First-principles data

1. cubic Pt7Ga (Fm-3m), (331) facet: DFT (r2SCAN) surface energy per unit area 1.74 J m-2
2. monoclinic Cu2ZnSiSe3S (Cm), (010) facet: DFT (r2SCAN) surface energy per unit area 0.55 J m-2